DFT results

compound	symmetry	system	functional	remark	result
LaHg2	-	(11-20) film, about 8 Å thick	DFT (LDA)	-	density of states within about 0.2 eV of the Fermi level 0.928 states/eV per atom
Mg4SbAsN	Cmcm	-	vdW-DF3-opt2	doubtful: it includes the strain energy of another functional's geometry	formation energy -0.59 eV/atom
AlB2-type ScB2	-	Zn_Sc, 1-in-8 replacement	hybrid DFT (HSE06)	-	substitution energy 3.62 eV
Ti3InS6	P-3m1	P_S (site 1 of 3), 1-in-18 replacement	rVV10	-	density of states within about 0.4 eV of the Fermi level 0.374 states/eV per atom
Y3RhIn3Ge2	P-62m	-	DFT (r2SCAN)	-	density of states within about 0.4 eV of the Fermi level 0.330 states/eV per atom
Ba3AlN3	P63/m	neutral V_Ba, supercell size: 42 atoms	hybrid DFT (HSE06)	doubtful	calculated widest gap near the Fermi level 0.705 eV; net spin moment of the cell 2 μB
(11-20) BaSrIrGa surface	R3m	6.5 Å thick	HSEsol+SOC	-	work function 2.67 eV
(10-10) V5Cr surface	P63/mmc	12.8 Å thick	DFT (LDA)	doubtful: it includes the strain energy of another functional's geometry	surface energy 3.07 J/m2
BeTlSbCl6	P3	two-dimensional crystal, 2 layers thick	HSE12s	doubtful	electron affinity 1.51 eV
BaCuBi	P-6m2	(11-20) surface, 6.9 Å film	hybrid DFT (HSE06)	-	electron affinity 3.05 eV
RhNi4Cu4	I4/mmm	-	hybrid DFT (HSE06)	doubtful: the run may have ended in a false, metastable or unconverged electronic or spin state	density of states within about 0.2 eV of the Fermi level 0.314 states/eV per atom; spin polarisation near the Fermi level -14.53 %; largest spin moment on one atom 0.893 μB
Ba3RuCu2O9	P-3m1	neutral V_Ba (site 1 of 2), pure-element reservoirs, 30-atom supercell	WC	doubtful: it includes the strain energy of another functional's geometry	formation energy 9.38 eV
(100) Ag2InGaTe4 surface	I-42m	6.3 Å thick	DFT (r2SCAN)	-	surface energy 0.44 J/m2
Sr2TiCrO6	Fm-3m	neutral O vacancy, 40-atom cell	HISS	-	net spin moment of the cell 10 μB; largest spin moment on one atom 2.454 μB
(11-20) BaLaAl2Ge2 surface	P-3m1	6.4 Å thick	hybrid DFT (HSE06)	-	calculated band gap 0.00 eV
(101) SrY4In5 surface	P4/mmm	11.1 Å thick	HSE12s	doubtful: it includes the strain energy of another functional's geometry	surface energy 1.05 J/m2
RhCo3N	Pm-3m	-	hybrid DFT (HSE06)	-	largest spin moment on one atom 2.098 μB
(100) CaAuIn surface	Pnma	14.6 Å thick	r2SCAN+D4	-	surface energy 1.00 J/m2
Hf4SnC2Bi	P-6m2	Ga_Sn, 1-in-4 replacement	vdW-DF3-opt2	doubtful: it includes the strain energy of another functional's geometry	substitution energy 0.03 eV
Mg2RhAu	Fm-3m	neutral Rh_Au, pure-element reservoirs, 32-atom supercell	DFT (r2SCAN)	-	formation energy -0.18 eV
Sc10TaGe5	Amm2	middle pair	DFT (LDA)	doubtful: it includes the strain energy of another functional's geometry	interaction energy of the pair (negative for attraction) 0.090 eV
Ta4GeSi	-	film, in (101) orientation,, t ≈ 8 Å, outermost Ge atoms replaced with Pd	DFT (PBEsol)	-	calculated band gap 0.00 eV
Ga4AlAs2Sb3	Cm	neutral Ga vacancy (next to 1 As and 3 Sb), 30-atom cell, from the pure elements	hybrid DFT (HSE06)	doubtful: it includes the strain energy of another functional's geometry	formation energy 3.20 eV
(100) KAgF5 surface	C2/m	4.2 Å thick	r2SCAN+D3(BJ)	-	work function 8.86 eV